Q: What does vdW-DF-cx give for Si substituting for Nb (next to 5 Au and 9 Nb) in Nb3Au2 (I4/mmm) (6.67% Si)?
A: The DOS within ~0.4 eV of E_F is 0.668 states/eV per atom.

Task: estimate the PBEsol result for BaCuSn (P4/nmm, #129).
Answer: DOS within ~0.4 eV of E_F 0.634 states/eV per atom

Q: What does optPBE-vdW give for Ni substituting for Zn in LaPdZnGe2 (I-4m2) (1 in 5)?
A: The DOS within ~0.4 eV of E_F is 0.372 states/eV per atom.

Task: estimate the r2SCAN+SOC result for substitutional C on the B site in HfB12 (Fm-3m, #225) (x_C = 2.08%).
Answer: DOS within ~0.4 eV of E_F 0.091 states/eV per atom

Q: What does LDA give for Y2Sn3Sb (I4_1/amd, #141)?
A: The DOS within ~0.4 eV of E_F is 0.380 states/eV per atom.

Q: What does HSE06 give for a neutral native C interstitial in Zr8CO3 (C2/m, #12) (36-atom supercell)?
A: The DOS within ~0.4 eV of E_F is 0.338 states/eV per atom.

Task: estimate the HSE06 result for Ba2PdZn4Ge3 (C222).
Answer: DOS within ~0.4 eV of E_F 0.202 states/eV per atom

Q: What does PBEsol give for a neutral C interstitial defect in HfTa3Si2 (Fmm2, #42) (36-atom supercell)?
A: The DOS within ~0.4 eV of E_F is 0.523 states/eV per atom.

Task: estimate the BEEF-vdW result for a neutral missing Ag atom (site 4 of 5) in Ag5Cu4 (I4mm, #107) (36-atom supercell).
Answer: DOS within ~0.4 eV of E_F 0.292 states/eV per atom

Task: estimate the MS1 result for TaSn2PtSe8 (P3m1, #156).
Answer: DOS within ~0.4 eV of E_F 0.196 states/eV per atom

Q: What does PBEsol give for a neutral O interstitial defect in Ta2Nb (I4/mmm, #139) (27-atom supercell)?
A: The DOS within ~0.4 eV of E_F is 1.115 states/eV per atom.

Q: What does r2SCAN give for substitutional Au on the Ir site in MoIr3 (P6_3/mmc, #194) (1/18 substitution)?
A: The DOS within ~0.4 eV of E_F is 0.661 states/eV per atom.

Task: estimate the vdW-DF-cx result for a neutral missing Ti atom (site 1 of 2) in Ti5TaIr2 (P-4m2, #115) (32-atom supercell).
Answer: DOS within ~0.4 eV of E_F 1.183 states/eV per atom

Q: What does r2SCAN give for Mn substituting for Al in NbRu2Al (Fm-3m) (1 in 8)?
A: The DOS within ~0.4 eV of E_F is 0.245 states/eV per atom, the spin polarization near the Fermi level is 24.67 %, the net spin magnetic moment per cell is 4.516 Bohr magnetons and the largest single-site spin moment (m_max) is 3.994 Bohr magnetons.

Q: What does HSE06 give for Rh substituting for Pt in L10 CoPt (P4/mmm) (1 in 16) (remark: doubtful: it relaxed to a cell whose proportions differ from the given one's by over 8%)?
A: The DOS within ~0.4 eV of E_F is 0.308 states/eV per atom, the spin polarization near the Fermi level is -34.04 %, the net spin magnetic moment per cell is 43.54 Bohr magnetons and the largest single-site spin moment (m_max) is 2.547 Bohr magnetons.

Q: What does HSE06 give for HfTi4MoN6 (C2/m, #12)?
A: The DOS within ~0.4 eV of E_F is 0.302 states/eV per atom.

Q: What does r2SCAN give for substitutional Ta on the Y site (12-fold site) in Y4RuIr (C2/c, #15) (1/16 substitution)?
A: The DOS within ~0.4 eV of E_F is 0.785 states/eV per atom.

Task: estimate the HSE06 result for substitutional As on the Si site (site 1 of 3) in Mg9Si5 (P6_3/m, #176) (1/10 substitution).
Answer: DOS within ~0.4 eV of E_F 0.193 states/eV per atom

Q: What does r2SCAN+SOC give for a neutral missing Mo atom in ordered NbW0.5Mo0.5 (P4/mmm, #123) (32-atom supercell)?
A: The DOS within ~0.4 eV of E_F is 0.713 states/eV per atom.

Q: What does TPSS give for substitutional Pd on the Hf site in NaCl-type HfC (x_Pd = 25%)?
A: The DOS within ~0.4 eV of E_F is 0.485 states/eV per atom.

Task: estimate the HISS result for Zr substituting for In in TiAl3-type Pd3In (I4/mmm) (1 in 8).
Answer: DOS within ~0.4 eV of E_F 0.247 states/eV per atom

Task: estimate the HISS result for Ni substituting for Cu in Rh3CuAl4 (Pmmm) (1 in 4).
Answer: DOS within ~0.4 eV of E_F 0.282 states/eV per atom

Q: What does HSE06+D3(BJ) give for HfPt4Se9Te (P3m1, #156)?
A: The DOS within ~0.4 eV of E_F is 0.107 states/eV per atom.

Q: What does r2SCAN+rVV10 give for In substituting for Ru in B2 RuAl (Pm-3m) (1 in 16)?
A: The DOS within ~0.4 eV of E_F is 0.621 states/eV per atom.